DFT results

Q: What does PBEsol on HSE06 geometries give for the B–vacancy complex (B(Si)–V(Si)) in zinc blende SiGe (space group F-43m) (an ordered alloy, charge -1, spin 1, about Cs symmetry, nucleus: Ge with 3 Si at 2.42 to 2.43 Å, 3.54 Å from the atom with the most spin, mean of 2 alike) (remark: the isotropic part lacks core polarization)?
A: The isotropic component of the germanium-73 hyperfine tensor is -78.6 MHz and the b(⁷³Ge) (hyperfine tensor with A∥ = a + 2b) is -4.95 MHz.

Q: What does DD-PBE0 on HSE06 geometries give for the vacancy–F complex (V(Ge)–F(i)) in Ge (at the measured lattice, charge -2, spin 1/2, about C1 symmetry, nucleus: Ge with 4 Ge at 2.46 to 2.52 Å, 2.52 Å from the atom with the most spin) (remark: probably depends on the cell's size; sensitive to the k-mesh; rough, as it's sensitive to the k-mesh; the isotropic part lacks core polarization)?
A: The isotropic component of the germanium-73 hyperfine tensor is -19.6 MHz and the b(⁷³Ge) (hyperfine tensor with A∥ = a + 2b) is -2.47 MHz.